Computed values

r2SCAN+rVV10 gives a surface Ir atom (bonded to O and 9 Ir, and to O of the adsorbate; 1.2 Å below the adsorbate-free surface's top heavy atom; one of 4 alike) beside reacted O3 (split into O2 (on Ir) and O (on Ir)) on Ir(111), with a quarter layer of O in fcc hollows (2×2) (coverage 0.98 per nm²) (remark: other products may be lower) an Ir–O bond length of 2.05 Å, a lower end of the Ir–Ir bond-length range of 2.64 Å, a longest Ir–Ir bond of 2.87 Å and an iridium–oxygen bond distance to the adsorbate of 2.04 Å.